Simulation summary

Compound	Case	Method	Remark	Result
gaseous Rh(PF3)	name: (trifluorophosphine)rhodium	CCSD(T)//ωB97X-D3(BJ)	not checked against measurements	vertical ionization energy 8.22 eV; adiabatic ionization energy 7.85 eV; vertical electron affinity 1.32 eV; adiabatic electron affinity 1.55 eV; anion vertical detachment energy 1.89 eV
gaseous GeMe3(NC4H8)	name: trimethyl(pyrrolidino)germane	B2GP-PLYP-D3(BJ)//ωB97X-D3(BJ)	not checked against measurements	vertical ionization energy 7.78 eV; adiabatic ionization energy 6.98 eV
gaseous SiFCl2	name: dichlorofluorosilyl radical	PBE0-D3(BJ)//ωB97X-D3(BJ)	not checked against measurements	vertical ionization energy 9.60 eV; vertical electron affinity 1.71 eV; anion vertical detachment energy 3.54 eV
gaseous Mo(EtCp)(CO)2	name: dicarbonyl(ethylcyclopentadienyl)molybdenum	r2SCAN-D4//ωB97X-D3(BJ)	-	vertical ionization energy 7.05 eV
gaseous Si(O)MeF	name: fluoro(methyl)oxosilicon	ωB97M-V//ωB97X-D3(BJ)	not checked against measurements	vertical ionization energy 10.96 eV; adiabatic ionization energy 10.41 eV; adiabatic electron affinity 0.69 eV; anion vertical detachment energy 1.74 eV
gaseous Al(OAc)3	name: tris(acetato)aluminium	PBE0-D3(BJ)//ωB97X-D3(BJ)	not checked against measurements	vertical ionization energy 10.55 eV; adiabatic ionization energy (the cation is rearranged) 9.44 eV
gaseous BCl2(OMe)	name: dichloro(methoxy)borane	CCSD(T)//ωB97X-D3(BJ)	not checked against measurements	vertical ionization energy 11.59 eV; adiabatic ionization energy 11.09 eV
gaseous TiF4(OMe2)	name: (dimethyl ether)tetrafluorotitanium	r2SCAN-D4//ωB97X-D3(BJ)	not checked against measurements	vertical ionization energy 11.04 eV; adiabatic ionization energy (the cation is in loosely held pieces) 9.89 eV; vertical electron affinity 0.30 eV; adiabatic electron affinity 0.74 eV; anion vertical detachment energy 1.59 eV
gaseous TaCl4(OSiH3)	name: tetrachloro(siloxo)tantalum	ωB97M-V//ωB97X-D3(BJ)	not checked against measurements	vertical ionization energy 11.01 eV; adiabatic ionization energy 9.85 eV; vertical electron affinity 2.09 eV; adiabatic electron affinity 2.44 eV; anion vertical detachment energy 2.83 eV
gaseous NbH2	name: niobium dihydride	r2SCAN-D4//ωB97X-D3(BJ)	not checked against measurements; not a one-electron transition, so may not be a spectrum's first strong band	vertical ionization energy 7.70 eV
gaseous WCl2(NH2)	name: amidodichlorotungsten	ωB97M-V//ωB97X-D3(BJ)	not checked against measurements	vertical ionization energy 8.03 eV; vertical electron affinity 0.97 eV
gaseous RhBr(CO)3	name: bromotricarbonylrhodium	r2SCAN-D4//ωB97X-D3(BJ)	not checked against measurements	vertical ionization energy 9.11 eV; adiabatic ionization energy 8.97 eV; vertical electron affinity 1.36 eV; adiabatic electron affinity 1.91 eV; anion vertical detachment energy 2.66 eV
gaseous NbMe4	name: tetramethylniobium	r2SCAN-D4//ωB97X-D3(BJ)	not checked against measurements	vertical ionization energy 6.26 eV; adiabatic ionization energy 5.99 eV; vertical electron affinity 0.34 eV; adiabatic electron affinity 0.66 eV; anion vertical detachment energy 0.92 eV
gaseous SiClI	name: chloroiodosilylene	B2GP-PLYP-D3(BJ)//ωB97X-D3(BJ)	-	vertical ionization energy 9.28 eV; adiabatic ionization energy 8.98 eV
gaseous B(OEt)	name: ethoxoboron	r2SCAN-D4//ωB97X-D3(BJ)	not checked against measurements	vertical ionization energy 8.73 eV; adiabatic ionization energy 8.45 eV; adiabatic electron affinity (the anion is in loosely held pieces) 1.05 eV; anion vertical detachment energy (the anion is in loosely held pieces) 2.51 eV
gaseous RuEt(CO)2	name: dicarbonyl(ethyl)ruthenium	PBE0-D3(BJ)//ωB97X-D3(BJ)	not checked against measurements	vertical ionization energy 8.43 eV; adiabatic ionization energy 7.06 eV; vertical electron affinity 1.41 eV; adiabatic electron affinity 1.61 eV; anion vertical detachment energy 1.76 eV